| Formula | Case | Functional | Ground-state Bader charge of N [e] | Change in N Bader charge relative to the perfect crystal [e] |
|---|---|---|---|---|
| hexagonal boron nitride | substitutional aluminum on the boron site paired with substitutional carbon on the boron site, at the measured lattice, charge +1, atom: N with 1 C at 1.33 Å, 1 B at 1.46 Å and 1 Al at 1.80 Å, 1.3 Å from the defect | r2SCAN | -1.85 | 0.37 |